Calculated properties

We ran vdW-DF2 on Pb2Ni3S2 (space group R-3m) (+2% biaxial strain in the (0001) plane) and found that its elastic strain energy is 3.174 meV/atom and its mean in-plane stress σ_∥ (positive = tensile) is 1.418 GPa.